* Ag4RbSb2 [R-3m, rhombohedral]: r²SCAN shear modulus 14 GPa, Young's modulus 38 GPa